At the DFT (r2SCAN) level, the V_C–B complex in Ta2C (P-3m1) (B next to 6 Ta, including the vacancy's formation, B taken from B2H6 with release of H2, removed C referred to the pure element) (remark: not checked against measurements) shows a solution energy (without zero-point energy) of 0.72 eV and a solution energy (with zero-point energy) of 0.41 eV.
According to optB86b-vdW on r2SCAN geometries, Na replacing Ti in TiC (Fm-3m) (rich limits set by the pure elements or spontaneous vacancies, ignoring other compounds) (remark: not checked against measurements) has a solution energy (Ti-rich, Na from bulk Na) of 6.65 eV and a solution energy (C-rich, Na from bulk Na) of 5.79 eV.
At the r2SCAN+rVV10 on r2SCAN geometries level, an Rh atom inserted into amorphous Sc2O3 (charge 0, mean over cells' lowest sites) (remark: not checked against measurements; a learned potential made the glass; the glass settled further in some cells) shows a solution energy (against bulk Rh) of 2.38 eV and a solution energy (against a free Rh atom) of -3.41 eV.
According to RPBE on r2SCAN geometries, an extra Li atom in amorphous Ta40W35Si25 (relaxed from the largest voids, mean over sites) (remark: not checked against measurements; a learned potential made the glass; the glass settled further at some sites) has a solution energy (against bulk Li) of 0.86 eV.
According to RPBE on rescaled r2SCAN geometries, a P interstitial in NbSi2 (P6222) (most stable site, P next to 4 Si and 4 Nb, P taken from P2 gas) (remark: not checked against measurements) has a solution energy (without zero-point energy) of 2.38 eV and a solution energy (with zero-point energy from r2SCAN) of 2.42 eV.
According to PBEsol on r2SCAN geometries, Mn on Si's site in Ni3Si (Pm-3m) (rich limits set by the pure elements or spontaneous vacancies, ignoring other compounds) (remark: not checked against measurements) has a solution energy (Ni-rich, Mn from bulk Mn) of 0.12 eV and a solution energy (Si-rich, Mn from bulk Mn) of 2.24 eV.
At the DD-PBE0 on r2SCAN geometries level, an Mg atom inserted into amorphous Ta3N5 (charge +2, Fermi level at mid-gap, mean over cells' lowest sites) (remark: not checked against measurements; a learned potential made the glass; the glass settled further in some cells) shows a solution energy (against a free Mg atom) of -4.87 eV.
According to RPBE on r2SCAN geometries, Re replacing Hf in HfC (Fm-3m) (remark: not checked against measurements) has a solution energy (against bulk Re and bulk Hf) of 3.10 eV.
According to PBEsol on r2SCAN geometries, Ta replacing Al in RhAl (Pm-3m) (rich limits set by the pure elements or spontaneous vacancies, ignoring other compounds) (remark: not checked against measurements; may not be converged with the cell's size) has a solution energy (Rh-rich, Ta from bulk Ta) of -0.30 eV and a solution energy (Al-rich, Ta from bulk Ta) of 1.64 eV.
At the optB86b-vdW on r2SCAN geometries level, Sb replacing Ti in RuTi (Pm-3m) (remark: not checked against measurements) shows a solution energy (against bulk Sb and bulk Ti) of 1.22 eV.
According to DFT (r2SCAN), an Os interstitial in ZrB2 (P6/mmm) (remark: not checked against measurements; may not be converged with the cell's size; it pushes an atom of B off its site) has a solution energy (against bulk Os) of 9.28 eV.
According to HSE06 on r2SCAN geometries, an Mo atom inserted into amorphous GeSe (charge +2, Fermi level at mid-gap, mean over cells' lowest sites) (remark: not checked against measurements; a learned potential made the glass; an electronic state is unsure) has a solution energy (against a free Mo atom) of -4.55 eV.